Q: What does r2SCAN meta-GGA give for PbSn3Se4 (Cmmm, No. 65)?
A: The G_Hill is 30.42 GPa, the Young's modulus E in the Hill approximation is 76.48 GPa, the polycrystalline Poisson's ratio ν (Hill average) is 0.257, the aggregate compressional wave velocity V_P is 3.764 km/s, the transverse sound velocity v_t of the polycrystalline aggregate is 2.153 km/s and the elastic-constant Debye temperature T_D is 235.1 K.

Q: What does r2SCAN meta-GGA give for a Na2CdGeO4(100) slab (I-4, No. 82) (5.1 Å film)?
A: The surface energy γ is 0.8 J/m².

Task: estimate the GGA-PBEsol result for Br substituting for Te (3-fold site) in Sb4Te3 (R-3m) (1 in 12).
Answer: theoretical HOMO-LUMO gap 0.000 eV

Task: estimate the GGA-PBEsol result for indium at the gold position in Zr2AuAg (I4/mmm, No. 139) (1 in 8).
Answer: DOS near E_F (about ±0.4 eV) 0.916 states/eV per atom

Q: What does GGA-PBEsol give for a Ni2CuIn2(11-20) slab (P3m1, No. 156) (4.2 Å film)?
A: The surface energy γ is 1.2 J/m².

Q: What does TPSS give for neutral interstitial ruthenium in La2Ru2GeSi (P4mm, No. 99) (24-atom cell)?
A: The DOS near E_F (about ±0.4 eV) is 0.630 states/eV per atom.

Q: What does HISS give for a K2LiGaAs2(110) slab (Cmce, No. 64) (4.8 Å film)?
A: The ionisation energy is 3.4 eV.

Q: What does HSE06 hybrid DFT give for a BaNiCu2(11-20) slab (R3m, No. 160) (8.3 Å film) (remark: doubtful: it includes the strain energy of another functional's geometry)?
A: The surface energy γ is 0.8 J/m².

Task: estimate the r2SCAN meta-GGA result for a Ti4C2AsP(11-20) slab (P-6m2, No. 187) (4.7 Å film) (remark: doubtful).
Answer: DOS near E_F (about ±0.2 eV) 0.422 states/eV per atom

Q: What does TASK give for the (100) surface of SrAl2Te4 (I422) (4.1 Å film)?
A: The conduction band minimum below the vacuum level is 2.1 eV.

Q: What does PET-OMAD-S (machine-learned potential) give for CsPbI2Br (Cmc2_1, No. 36)?
A: The elastic-constant Debye temperature T_D is 105.0 K.

Q: What does HSE06 hybrid DFT give for Ba6ZnHg2In3 (Immm)?
A: The formation enthalpy is -0.4 eV atom⁻¹.

Q: What does HSE06 hybrid DFT give for a Zn2Ge3O8(100) slab (C2/m, No. 12) (9.6 Å film)?
A: The ionisation energy is 7.4 eV.

Q: What does r2SCAN meta-GGA give for indium at the gallium position in a sheet of GaBNP (1 in 8)?
A: The conduction band minimum below the vacuum level is 3.9 eV.

Q: What does r2SCAN meta-GGA give for Hf4GaGeC2 (P-6m2)?
A: The cell volume per atom is 16 Å3/atom.

Q: What does GFN1-xTB (tight binding) give for tantalum at the tungsten position (site 1 of 3) in NbW3Se7Te (P3m1, No. 156) (1 in 9)?
A: The DOS near E_F (about ±0.4 eV) is 0.523 states/eV per atom.